Computed values

| compound | case | functional | remark | dopant scattering potential for electrons (rms matrix element times cell volume, between states 0.66 Å⁻¹ apart and 0.12 eV from the band edge) [eV Å³] |
|---|---|---|---|---|
| anatase TiO2 (I41/amd) containing 9.1×10²⁰ cm⁻³ substitutional Ce on Ti sites (3.12% site fraction) | periodic array of neutral dopants, at the undoped r2SCAN lattice, no spin-orbit coupling | TASK on r²SCAN geometries | not checked against measurements | 73 |